transition-state theory on optB88-vdW//r2SCAN+rVV10 gives the reaction C2H5O* → C2H5* + O* at a full inhibitor layer of ethanol (bound by EtOH → C2H5O* + ½ H2; 4.7 per nm²) on bare Cu(111) (1.48 nm² cell) (remark: r2SCAN+rVV10 missed its lab check on layers' densities and losses; the product can fall back, so it assumes a further step that takes 1 s; the products may lie far above their lowest places; with estimated vibrations) a log10 of the net rate per site in s⁻¹, ignoring competing reactions (150 °C) of -10.1, a log10 of the net rate per site in s⁻¹, ignoring competing reactions (250 °C) of -8.1, a log10 of the net rate per site in s⁻¹, ignoring competing reactions (350 °C) of -6.8 and a log10 of the net rate per site in s⁻¹, ignoring competing reactions (450 °C) of -5.8. transition-state theory on ωB97M-V//r2SCAN+rVV10 gives the reaction Ru(tmm)(CO)3 → Ru(tmm)(CO)2* + CO (Ru(tmm)(CO)3 = tricarbonyl(trimethylenemethane)ruthenium) on AlN(0001) with 3/4 ML NH$_{2}$ and 1/4 ML NH$_{3}$ on the top-layer Al atoms (1.00 nm² cell, gas at 10 Pa) (remark: r2SCAN+rVV10 missed its lab check on sticking probabilities; the polar slab has an unscreened field; the saddle may be that of another motion) a log10 of the net rate per site in s⁻¹, ignoring competing reactions (150 °C) of -18.2, a log10 of the net rate per site in s⁻¹, ignoring competing reactions (250 °C) of -14.7, a log10 of the net rate per site in s⁻¹, ignoring competing reactions (350 °C) of -12.3 and a log10 of the net rate per site in s⁻¹, ignoring competing reactions (450 °C) of -10.5. transition-state theory on r2SCAN+rVV10 gives the reaction HfCp(NMe2)3 → C11H22HfN3* + H* (by C-H scission; HfCp(NMe2)3 = (cyclopentadienyl)tris(dimethylamido)hafnium) at a full inhibitor layer of butanoic acid (bound by nPrCOOH → C4H7O* + O* + ½ H2; 4.0 per nm²), less one molecule per cell, on bare W(110) (1.48 nm² cell, gas at 10 Pa) (remark: not checked against measurements; assumes that the H is carried off; with estimated vibrations) a log10 of the net rate per site in s⁻¹, ignoring competing reactions (150 °C) of 1.0, a log10 of the net rate per site in s⁻¹, ignoring competing reactions (250 °C) of 1.3 and a log10 of the net rate per site in s⁻¹, ignoring competing reactions (350 °C) of 0.0. transition-state theory on optB88-vdW//r2SCAN+rVV10 gives the reaction EtOH → OEt* + H* (by O-H scission; EtOH = ethanol) on a-TiO$_{2}$ slab with 4.1 surface OH per nm² (1.46 nm² cell, gas at 10 Pa) (remark: r2SCAN+rVV10 missed its lab check on sticking probabilities; one patch of a glass that a learned potential made; the product can fall back, so it assumes a further step that takes 1 s; the saddle may be that of another motion; with estimated vibrations) a log10 of the net rate per site in s⁻¹, ignoring competing reactions (150 °C) of -4.9, a log10 of the net rate per site in s⁻¹, ignoring competing reactions (250 °C) of -6.3, a log10 of the net rate per site in s⁻¹, ignoring competing reactions (350 °C) of -7.3 and a log10 of the net rate per site in s⁻¹, ignoring competing reactions (450 °C) of -8.0. transition-state theory on rev-vdW-DF2//r2SCAN+rVV10 gives the reaction O-[C4H12NSi]* + HfCp(NMe2)3 → O-Hf(C5H5)(NMe2)2* + [C4H12NSi]NMe2 (HfCp(NMe2)3 = (cyclopentadienyl)tris(dimethylamido)hafnium) at a full inhibitor layer of bis(dimethylamino)dimethylsilane (bound by SiMe2(NMe2)2 + H* → SiC4H12N* + C2H7N; 2.1 per nm²), less one molecule per cell, on amorphous SiO2 with 4.1 OH per nm² (1.45 nm² cell, gas at 10 Pa) (remark: not checked against measurements; one patch of a glass that a learned potential made; the reference layer relaxed to a lower form; the slab has a lower form; with estimated vibrations) a log10 of the net rate per site in s⁻¹, ignoring competing reactions (150 °C) of -21.1, a log10 of the net rate per site in s⁻¹, ignoring competing reactions (250 °C) of -17.7 and a log10 of the net rate per site in s⁻¹, ignoring competing reactions (350 °C) of -15.3. transition-state theory on optB88-vdW//r2SCAN+rVV10 gives the reaction O-[C4H12NSi]* + AlMe3 → O-AlMe2* + [C4H12NSi]Me (AlMe3 = trimethylaluminium) at a full inhibitor layer of bis(dimethylamino)dimethylsilane (bound by SiMe2(NMe2)2 + H* → SiC4H12N* + C2H7N; 1.8 per nm²) on a-Al$_{2}$O$_{3}$ slab with 7.2 surface OH per nm² (1.11 nm² cell, gas at 10 Pa) (remark: not checked against measurements; from a constrained structure, not a true saddle; one patch of a glass that a learned potential made; the slab has a lower form; with estimated vibrations) a log10 of the net rate per site in s⁻¹, ignoring competing reactions (150 °C) of -10.6, a log10 of the net rate per site in s⁻¹, ignoring competing reactions (250 °C) of -6.2 and a log10 of the net rate per site in s⁻¹, ignoring competing reactions (350 °C) of -5.0. transition-state theory on rev-vdW-DF2//r2SCAN+rVV10 gives the reaction O-H* + Hf(NMe2)4 → O-Hf(NMe2)3* + HNMe2 (Hf(NMe2)4 = tetrakis(dimethylamido)hafnium) at a full inhibitor layer of aniline (bound by aniline + OH* → C6H6N* + H2O; 4.2 per nm²), less one molecule per cell, on Cu$_{2}$O(100) with 5.6 bridging OH per 100 Å² (model for the native oxide on copper) (1.43 nm² cell, gas at 10 Pa) (remark: not checked against measurements; with estimated vibrations) a log10 of the net rate per site in s⁻¹, ignoring competing reactions (150 °C) of -17.7, a log10 of the net rate per site in s⁻¹, ignoring competing reactions (250 °C) of -15.5 and a log10 of the net rate per site in s⁻¹, ignoring competing reactions (350 °C) of -14.1. transition-state theory on optB88-vdW//r2SCAN+rVV10 predicts that the reaction [C4H7O]* + Ru(dmbd)(CO)3 → [C4H7O]Ru(dmbd)(CO)2* + CO (Ru(dmbd)(CO)3 = tricarbonyl(2,3-dimethylbutadiene)ruthenium) at a full inhibitor layer of butanal (bound by butanal → C4H7O* + ½ H2; 5.6 per nm²) on bare TiN(100) (1.78 nm² cell, gas at 10 Pa) (remark: not checked against measurements; a spectator ligand has slipped on or left its metal; with estimated vibrations) has a log10 of the net rate per site in s⁻¹, ignoring competing reactions (150 °C) of -30.0, a log10 of the net rate per site in s⁻¹, ignoring competing reactions (250 °C) of -24.9 and a log10 of the net rate per site in s⁻¹, ignoring competing reactions (350 °C) of -21.4.